Calculated properties

r2SCAN's bands fitted to HSE06's (with spin-orbit coupling) run on CaZn₂O₃ [#36] finished: electronic band gap used (HSE06 hybrid functional, spin-orbit effects included) = 3.46 eV
r2SCAN's bands fitted to HSE06's (with spin-orbit coupling) run on MgCd2ZnTe4 [I-4] finished: electronic band gap used (HSE06 hybrid functional, spin-orbit effects included) = 1.86 eV
r2SCAN's bands fitted to HSE06's (with spin-orbit coupling) run on Mg3SeS2 [Cc] finished: electronic band gap used (HSE06 hybrid functional, spin-orbit effects included) = 4.01 eV
r2SCAN's bands fitted to HSE06's (with spin-orbit coupling) run on La₃CuGeSe₇ [#173] finished: electronic band gap used (HSE06 hybrid functional, spin-orbit effects included) = 2.02 eV
r2SCAN's bands fitted to HSE06's (with spin-orbit coupling) run on Cu₂ZnGeSe₂S₂ [#31] finished: electronic band gap used (HSE06 hybrid functional, spin-orbit effects included) = 1.44 eV
r2SCAN's bands fitted to HSE06's (with spin-orbit coupling) run on TlBSe3 [Cc] finished: electronic band gap used (HSE06 hybrid functional, spin-orbit effects included) = 1.47 eV
r2SCAN's bands fitted to HSE06's (with spin-orbit coupling) run on B₂CS [#122] finished: electronic band gap used (HSE06 hybrid functional, spin-orbit effects included) = 2.20 eV
r2SCAN's bands fitted to HSE06's (with spin-orbit coupling) run on stannite CuZn2InS4 [I-42m] finished: electronic band gap used (HSE06 hybrid functional, spin-orbit effects included) = 2.04 eV
r2SCAN's bands fitted to HSE06's (with spin-orbit coupling) run on CaBi₂Te₄ [#166] finished: electronic band gap used (HSE06 hybrid functional, spin-orbit effects included) = 0.12 eV
r2SCAN's bands fitted to HSE06's (with spin-orbit coupling) run on CaSnF₄ [#123] finished: electronic band gap used (HSE06 hybrid functional, spin-orbit effects included) = 4.49 eV
r2SCAN's bands fitted to HSE06's (with spin-orbit coupling) run on HgCd₂S₃ [#36], temperature: 300, bands: hse06, carriers: holes, doping: 19 finished: electronic band gap used (HSE06 hybrid functional, spin-orbit effects included) = 1.60 eV
r2SCAN's bands fitted to HSE06's (with spin-orbit coupling) run on wurtzite lithium chloride finished: electronic band gap used (HSE06 hybrid functional, spin-orbit effects included) = 7.39 eV
r2SCAN's bands fitted to HSE06's (with spin-orbit coupling) run on ZnGaAlO₄ [#74] finished: electronic band gap used (HSE06 hybrid functional, spin-orbit effects included) = 5.10 eV
r2SCAN's bands fitted to HSE06's (with spin-orbit coupling) run on Be₂SnGeP₄ [#82] finished: electronic band gap used (HSE06 hybrid functional, spin-orbit effects included) = 1.59 eV
r2SCAN's bands fitted to HSE06's (with spin-orbit coupling) run on CuZn2InSe4 [I-42m] finished: electronic band gap used (HSE06 hybrid functional, spin-orbit effects included) = 1.37 eV
r2SCAN's bands fitted to HSE06's (with spin-orbit coupling) run on Cu₂CdGeSeS₃ [#8] finished: electronic band gap used (HSE06 hybrid functional, spin-orbit effects included) = 1.45 eV
r2SCAN's bands fitted to HSE06's (with spin-orbit coupling) run on SrBiSe₂F [#11], temperature: 900, bands: hse06, carriers: electrons, doping: 19 finished: electronic band gap used (HSE06 hybrid functional, spin-orbit effects included) = 0.48 eV
r2SCAN's bands fitted to HSE06's (with spin-orbit coupling) run on MgBeGe₂As₄ [#82] finished: electronic band gap used (HSE06 hybrid functional, spin-orbit effects included) = 1.16 eV
r2SCAN's bands fitted to HSE06's (with spin-orbit coupling) run on Ag₂InAlTe₄ [#82] finished: electronic band gap used (HSE06 hybrid functional, spin-orbit effects included) = 1.32 eV
r2SCAN's bands fitted to HSE06's (with spin-orbit coupling) run on Cs₂Sb₄S₇ [#15] finished: electronic band gap used (HSE06 hybrid functional, spin-orbit effects included) = 2.24 eV
r2SCAN's bands fitted to HSE06's (with spin-orbit coupling) run on CdZnSeS [R3m] finished: electronic band gap used (HSE06 hybrid functional, spin-orbit effects included) = 1.49 eV
r2SCAN's bands fitted to HSE06's (with spin-orbit coupling) run on Cu₂SiSe₃ [#9], temperature: 600, bands: hse06, carriers: holes, doping: 19 finished: electronic band gap used (HSE06 hybrid functional, spin-orbit effects included) = 1.41 eV
r2SCAN's bands fitted to HSE06's (with spin-orbit coupling) run on Mg₂Ni₃O₈ [#12] finished: electronic band gap used (HSE06 hybrid functional, spin-orbit effects included) = 2.60 eV
r2SCAN's bands fitted to HSE06's (with spin-orbit coupling) run on cadmium tin diphosphide chalcopyrite finished: electronic band gap used (HSE06 hybrid functional, spin-orbit effects included) = 1.18 eV